Calculated properties

low-density a-InGaZnO4 (ρ = 5.53 g/cm³), In atom (neighbours O at 2.04, 2.06, 2.07 and 2.12 Å; nearest metal Zn at 3.31 Å; 2.55 Å from the defect) at an O vacancy (charge +2; the missing O was bonded to 3 In and 1 Ga; nearest metals Ga at 2.1 Å, In at 2.4 Å, In at 2.4 Å, In at 2.6 Å and In at 3.1 Å) by r2SCAN meta-GGA (remark: not checked against measurements; a learned potential made the glass; without the cell's charged background, about 0.2 eV higher per unit of positive charge; with the core hole its sign may differ) → In 1s binding energy shift in the initial-state approximation, relative to the In mean in the pristine film 0.76 eV, initial-state In 1s core-level binding energy shift relative to the same atom in the defect-free structure 0.62 eV